r2SCAN meta-GGA gives Rh dissolved in cubic NiAl [Pm-3m] (element-rich limits at μi = μi(pure element) or where a vacancy formation energy reaches zero, other compounds neglected) (remark: this method missed its lab check) a Ni-rich equilibrium activation enthalpy of diffusion via V_Ni, with its most stable site as the zero of energy of 4.21 eV and an activation energy for Ni-vacancy-mediated diffusion at equilibrium under Al-rich conditions, referenced to the most stable site of 3.15 eV.
r2SCAN meta-GGA predicts that Ti dissolved in orthorhombic NiSi [Pnma] (element-rich limits at μi = μi(pure element) or where a vacancy formation energy reaches zero, other compounds neglected) (remark: this method missed its lab check; this route is in doubt) has a Ni-rich equilibrium activation enthalpy of diffusion via V_Ni, with its most stable site as the zero of energy of 5.72 eV and an activation energy for Ni-vacancy-mediated diffusion at equilibrium under Si-rich conditions, referenced to the most stable site of 3.00 eV.